## AgPd₁₄Nb (P4/mmm), Nb_Pd× defect (site 5 of 5), relative to the pure elements, supercell of 32 atoms
r2SCAN+SOC results
energy of formation: -1.6 eV

## Zr₃Al₂Zn₃N₈ (Cm), V_Zr× defect (site 2 of 2), relative to the pure elements, supercell of 32 atoms
DFT-r2SCAN results
energy of formation: 9.8 eV

## Hf3Ti3Ge2Si (P31m), neutral Ge-on-Ti antisite, 27-atom cell, from the pure elements
r2SCAN+SOC results
remark: doubtful: it includes the strain energy of another functional's geometry
energy of formation: 1.5 eV

## Sn₃Pb₅S₈ (Pmm2), Sn_Pb× defect (site 1 of 4), relative to the pure elements, supercell of 32 atoms
DFT-HSE06 results
remark: doubtful: it includes the strain energy of another functional's geometry
energy of formation: 0.4 eV

## V4C3 (Cmmm), neutral V vacancy (5-fold site), 28-atom cell, V-rich
DFT-r2SCAN results
energy of formation: 4.9 eV

## Ta₂Zr (Fd3̄m), Ta_Zr× defect, 24-atom supercell, Zr-rich conditions
DFT-HSE06 results
remark: doubtful: it includes the strain energy of another functional's geometry
energy of formation: -0.3 eV

## Al₅GaCo₆ (Cmmm), V_Co× defect (next to 6 Al and 2 Ga), relative to the pure elements, supercell of 36 atoms
DFT-PBEsol results
energy of formation: 1.1 eV

## ScInAl (P-6m2), neutral In-on-Sc antisite, 36-atom cell, from the pure elements
DFT-r2SCAN results
energy of formation: 2.1 eV